DFT results

formula & symmetry & system & functional & remark & result \\
\hline
Ge on In's site with added H near the interface of amorphous Al2O3 on amorphous In3GaZn2O8 & - & 2.3 Å into the amorphous In3GaZn2O8 from interface 1 & HSE06 hybrid DFT & one site in one model; not checked against measurements & energy change on passivation, atoms exchanged with H₂ molecules, Fermi level at midgap of amorphous In₃GaZn₂O₈ (negative if exothermic) -2.35 eV \\
Ru(0001) with a quarter monolayer of atomic oxygen adsorbed at hcp hollows in a (2×2) arrangement & - & F atom (in C4F5; bonded to C, and to Ru of the surface) of reacted hexafluorobutadiene (split into F (on Ru) and C4F5 (on O and Ru)), at a coverage of 0.99/nm² & r2SCAN ΔSCF on r2SCAN+rVV10 geometries & not checked against measurements; other products may be lower & F 1s binding energy plus the adsorbate-free surface's work function, minus the 1s binding energy of F bonded to C in gaseous C₄F₆ at 1.31 Å from its heavy neighbor -4.17 eV; initial-state part of the F 1s shift (relative to F bonded to C in gaseous C4F6, 1.31 Å from its heavy neighbour, after adding the adsorbate-free surface's work function) -0.82 eV; final-state (screening) part of the F 1s shift (relative to F bonded to C in gaseous C4F6, 1.31 Å from its heavy neighbour, after adding the adsorbate-free surface's work function) -3.35 eV \\
bare Mo(110) & - & MoCl5 adsorbed on a full inhibitor layer of C6H6 (bound by C6H6 → C6H5* + ½ H2; 2.6 per nm²), 1.54 nm² cell & transition-state theory on rev-vdW-DF2//r2SCAN+rVV10 & not checked against measurements; the adsorbed precursor is ionized, so this holds only at about one per cell; with estimated vibrations & Arrhenius activation energy for molecular desorption (400 °C) 1.30 eV; log10 k_des (k_des in s⁻¹) for desorption of the intact molecule at 250 °C 4.2; log10 k_des (k_des in s⁻¹) for desorption of the intact molecule at 400 °C 7.1; log10 k_des (k_des in s⁻¹) for desorption of the intact molecule at 550 °C 8.8 \\
wurtzite ZnO & P63mc & Re on Zn's site & HSE06 hybrid DFT & this charge state isn't settled & shortest Re–O bond length, q = +4 1.75 Å; off-centre displacement of the Re atom at charge +4 0.27 Å; shortest Re–O bond length, q = +3 1.85 Å; off-centre displacement of the Re atom at charge +3 0.30 Å; shortest Re–O bond length, q = +2 1.86 Å; off-centre displacement of the Re atom at charge +2 0.35 Å \\